CaO8TeZr2 (space group Cmmm, no. 65), -3% biaxial strain in the (001) plane
functional: HSE06
cell volume per atom: 12.2 Å³ per atom